Relaxed structures from a DFT study of the reaction CH3CH2I* → CH3CHI* + H* on Mo(110) precovered with 10.7 F per nm²

They can include metastable forms and reference structures, such as a clean host or a free molecule. Learned potentials proposed many of the starting structures, and made any amorphous part.

A slab (F12Mo64), relaxed in rev-vdW-DF2 with the first 32 atoms held:
76
Lattice="10.9074 0 0 -3.6358 10.2836 0 0 0 25" pbc="T T F"
Mo 0 0 6
Mo 2.727 0 6
Mo 5.454 0 6
Mo 8.181 0 6
Mo -0.909 2.571 6
Mo 1.818 2.571 6
Mo 4.545 2.571 6
Mo 7.272 2.571 6
Mo -1.818 5.142 6
Mo 0.909 5.142 6
Mo 3.636 5.142 6
Mo 6.363 5.142 6
Mo -2.727 7.713 6
Mo 0 7.713 6
Mo 2.727 7.713 6
Mo 5.454 7.713 6
Mo 0.909 1.285 8.226
Mo 3.636 1.285 8.226
Mo 6.363 1.285 8.226
Mo 9.089 1.285 8.226
Mo 0 3.856 8.226
Mo 2.727 3.856 8.226
Mo 5.454 3.856 8.226
Mo 8.181 3.856 8.226
Mo -0.909 6.427 8.226
Mo 1.818 6.427 8.226
Mo 4.545 6.427 8.226
Mo 7.272 6.427 8.226
Mo -1.818 8.998 8.226
Mo 0.909 8.998 8.226
Mo 3.636 8.998 8.226
Mo 6.363 8.998 8.226
Mo 0.004 -0.001 10.42
Mo 2.735 0.009 10.437
Mo 5.473 0.013 10.445
Mo 8.199 0.006 10.432
Mo -1.807 5.138 10.415
Mo 3.648 5.139 10.417
Mo 1.837 2.549 10.504
Mo -0.894 2.571 10.472
Mo 4.559 2.57 10.543
Mo 7.275 2.57 10.485
Mo 0.928 5.143 10.469
Mo 6.39 5.164 10.459
Mo -2.714 7.712 10.499
Mo 0.011 7.703 10.49
Mo 2.754 7.697 10.476
Mo 5.469 7.703 10.507
Mo 9.222 1.183 12.604
Mo -0.094 3.817 12.611
Mo 2.748 3.901 12.647
Mo 5.405 3.87 12.61
Mo 8.187 3.85 12.64
Mo -0.881 6.32 12.642
Mo -1.88 9.003 12.588
Mo 0.853 8.974 12.594
Mo 3.58 9.037 12.634
Mo 6.444 1.104 12.705
Mo 1.021 1.202 12.671
Mo 7.444 6.246 12.69
Mo 2.044 6.284 12.678
Mo 4.6 6.354 12.658
Mo 6.313 9.084 12.662
Mo 3.705 1.046 12.784
F 6.742 3.01 14.018
F 1.254 3.079 14.037
F -0.606 8.105 14.026
F 9.372 2.917 14.135
F 0.497 5.72 14.144
F 2.119 8.13 14.072
F 4.862 8.176 14.061
F 7.606 8.181 14.07
F 4.027 3.282 14.156
F 5.979 5.878 14.228
F 2.305 0.811 14.338
F 5.155 0.915 14.345
